Simulation summary

Within r2SCAN, monoclinic Ba6NiAg3 (No. 14) is found to have a Ba–Ni nearest-neighbor distance of 3.03 Å and a Ba–Ag nearest-neighbor distance of 3.28 Å.
Within r2SCAN, orthorhombic RbPt3 (No. 59) is found to have a NN Pt–Pt separation of 2.60 Å and a Rb–Pt nearest-neighbor distance of 3.33 Å.
tetragonal V2CrRu (No. 123) was studied in r2SCAN, where its V–Cr nearest-neighbor distance equals 2.53 Å and its V–Ru nearest-neighbor distance equals 2.59 Å.
Within r2SCAN+U, monoclinic Rb2AlPu3O12 (No. 12) is found to have an Al–O nearest-neighbor distance of 1.86 Å, a Pu–O nearest-neighbor distance of 1.88 Å and a Rb–O nearest-neighbor distance of 3.19 Å.
Within r2SCAN, elpasolite Rb2NaGaF6 is found to have a Ga–F nearest-neighbor distance of 1.90 Å, a Na–F nearest-neighbor distance of 2.29 Å and a Rb–F nearest-neighbor distance of 2.97 Å.
monoclinic KCaTaS4 (No. 11) was studied in r2SCAN+rVV10, where its Ta–S nearest-neighbor distance equals 2.25 Å, its Ca–S nearest-neighbor distance equals 2.89 Å and its K–S nearest-neighbor distance equals 3.13 Å.
Na6GaP3 (P-1) was studied in r2SCAN, where its Ga–P nearest-neighbor distance equals 2.32 Å and its Na–P nearest-neighbor distance equals 2.86 Å.
Within r2SCAN, orthorhombic CaAuIn (No. 62) is found to have an Au–In nearest-neighbor distance of 2.79 Å and a Ca–Au nearest-neighbor distance of 3.14 Å.
Within r2SCAN+U, triclinic Mo17O47 (No. 1) is found to have a Mo–O nearest-neighbor distance of 1.72 Å.
Zr12PdZn3 (P4/mmm) was studied in r2SCAN, where its NN Zr–Zr separation equals 3.05 Å, its Zr–Pd nearest-neighbor distance equals 3.06 Å and its Zr–Zn nearest-neighbor distance equals 3.06 Å.
triclinic C16H15FO4 (No. 2) was studied in r2SCAN+rVV10, where its C–H nearest-neighbor distance equals 1.08 Å, its C–O nearest-neighbor distance equals 1.21 Å, its C–F nearest-neighbor distance equals 1.35 Å and its NN C–C separation equals 1.36 Å.
monoclinic NaGaTeSe (No. 9) was studied in r2SCAN+rVV10, where its Ga–Se nearest-neighbor distance equals 2.40 Å, its Ga–Te nearest-neighbor distance equals 2.61 Å and its Na–Se nearest-neighbor distance equals 2.89 Å.
hexagonal SrCu2In3 (No. 191) was studied in r2SCAN, where its Cu–In nearest-neighbor distance equals 2.74 Å and its Sr–Cu nearest-neighbor distance equals 3.45 Å.
UOTe (P4/nmm) was studied in r2SCAN, where its U–O nearest-neighbor distance equals 2.37 Å and its U–Te nearest-neighbor distance equals 3.23 Å.
Within r2SCAN, orthorhombic IrGa2Al (No. 63) is found to have an Ir–Al nearest-neighbor distance of 2.52 Å and a NN Ga–Ga separation of 2.57 Å.
Ca2AgAu3Zn4 (P-4m2) was studied in r2SCAN, where its Au–Zn nearest-neighbor distance equals 2.53 Å, its Ag–Zn nearest-neighbor distance equals 2.61 Å and its Ca–Au nearest-neighbor distance equals 3.19 Å.